Simulation summary

Within DFT (r2SCAN), LiMgSi [#189] is found to have an atomic volume of 17 Å3/atom.